Computed values

A two-dimensional (2D) nanosheet of tetragonal ordered GaSb0.5As0.5 (space group P4mm) (layer count 2) was studied in LDA (remark: doubtful), where its electronic DOS in a window of about ±0.2 eV centered on the Fermi energy equals 0.186 states/eV per atom.

Within rVV10, a two-dimensional (2D) nanosheet of orthorhombic FeOCl (space group Pmmn) (layer count 2) (remark: not the ground state) is found to have an electronic DOS in a window of about ±0.2 eV centered on the Fermi energy of 0.951 states/eV per atom, a spin polarization ratio near the Fermi energy of -44.61 % and a largest atomic spin magnetic moment of 3.142 μ_B.

A sheet of TaSTe (space group R3m) (5 layers) was studied in LDA (VWN), where its electronic DOS in a window of about ±0.2 eV centered on the Fermi energy equals 0.740 states/eV per atom.

The (110) surface of Ta2ReRu (space group Fm-3m) (6.8 Å film) was studied in PBE, where its electronic DOS in a window of about ±0.2 eV centered on the Fermi energy equals 0.805 states/eV per atom.